Calculated properties

## L21 SnTiPd2(331)
DFT (r2SCAN) results
work function Φ: 4.53 eV

## Ru2VGe (ruthenium vanadium germanide) (Fm-3m, cubic), (211)-oriented surface
r2SCAN+rVV10 results
work function Φ: 4.38 eV

## MoBe2 intermetallic (Fd-3m, cubic), (311)-oriented surface
DFT (r2SCAN) results
work function Φ: 4.42 eV

## NiPt3Zn4 intermetallic (I4/mmm, tetragonal), (112)-oriented surface, spin polarisation off
DFT (r2SCAN) results
work function Φ: 4.83 eV

## Hf2ZrN (hafnium zirconium nitride) (Cmmm, orthorhombic), (010)-oriented surface
DFT (r2SCAN) results
work function Φ: 3.52 eV

## B2 AlRu(310) (Pm-3m, cubic)
DFT-PBEsol results
work function Φ: 4.27 eV

## Ba2O (barium oxide) (P4/nmm, tetragonal), (201)-oriented surface
r2SCAN+rVV10 results
work function Φ: 2.19 eV

## AlIr2O6 (aluminum iridium oxide) (P42/mnm, tetragonal), (103)-oriented surface
DFT (r2SCAN) results
work function Φ: 5.94 eV